{"compound": "SiO₂ (amorphous, dried, strained and exposed Si, free OH: 1.4/nm²)", "system": "Br atom (in Br3Hf; bonded to Hf; one of 2 alike) of reacted HfBr4 (split into Br3Hf (on O and Si) and Br (on Si)), 0.69 nm⁻² coverage", "method": "r²SCAN+rVV10", "remark": "one small patch, and a learned potential made the glass; the surface is metastable, as it has a lower form; other products may be lower", "bonded Br–Hf distance [Å]": 2.56, "height h above the top non-H atom of the adsorbate-free slab [Å]": -0.5}